First-principles data

Formula & Symmetry & System & Functional & Minimum static SCPH frequency in the supercell at 300 K with a machine-learning interatomic potential [cm⁻¹] & Static frequency of the softest cell-doubling mode at 300 K (SCPH, machine-learned potential) [cm⁻¹] & SCPH anharmonicity parameter σ at T = 300 K with quantum nuclear motion, using a machine-learning interatomic potential & MLIP-based SCPH lattice vibrational free energy at 300 K [meV atom⁻¹] & Temperature above which the structure is dynamically stable by SCPH with a machine-learning interatomic potential [K] & Lattice anharmonicity σ at 300 K (SCPH with a machine-learned force field, zero-point effects omitted) \\
\hline
Li2AgAl2 & #166 & temperature: 300 & PET-OMAD, anharmonic (SCPH), on a structure that the potential relaxed and DFT didn't & 49 & 65 & 0.24 & 7.3 & 0.0 & 0.23 \\
AgSe2 & #58 & temperature: 300 & PET-MAD, anharmonic (SCPH), on a structure that the potential relaxed and DFT didn't & 26 & 27 & 0.29 & -52.9 & 0.0 & 0.28 \\